Simulation summary

r2SCAN gives Co4Rh [I4/m] a magnetization M of 1.72 Bohr magnetons per atom.

r2SCAN+rVV10 gives La2ZnNiS5 [Pnma] a magnetization M of 0.00 Bohr magnetons per atom.

r2SCAN gives PbFCl-type ZrOS a magnetization M of 0.00 Bohr magnetons per atom.

r2SCAN gives LaCr3Sn [P4/nmm] a magnetization M of 0.61 Bohr magnetons per atom.